Simulation summary

Ac2MnNiO6 [C2/m], neutral Ni-on-Mn antisite, 40-atom cell; r2SCAN; total magnetic moment per cell 17 Bohr magnetons; maximum local spin moment 2.794 Bohr magnetons
Ba$_3$Ta$_2$O$_8$ [R$\bar{3}$m], point defect Ti$_{\mathrm{Ta}}$, substitution level 1/4; r2SCAN+D3(BJ); total magnetic moment per cell 1 Bohr magnetons; maximum local spin moment 0.334 Bohr magnetons
CaBi$_2$SnO$_6$ [R3], point defect N$_{\mathrm{O}}$ (4-fold site), substitution level 1/18; WC; total magnetic moment per cell 1 Bohr magnetons; maximum local spin moment 0.629 Bohr magnetons
NiTeO$_4$ [P$\bar{1}$], point defect Te$_{\mathrm{Ni}}^{0}$, 36 atoms/cell; HLE17 (remark: doubtful: the moment doesn't fit the electron count, so bands are partly filled on this k-mesh); total magnetic moment per cell 2.216 Bohr magnetons; maximum local spin moment 1.588 Bohr magnetons